DFT results

1. diffusion of the pair of substitutional As and a vacancy on Si sites along the Σ3 (112)[1-10] symmetric tilt grain boundary in diamond-cubic Si, defect charge state 0: DFT (r2SCAN) (remark: not checked against measurements) energy of segregation of the defect from the Si bulk (negative when exothermic) -0.78 eV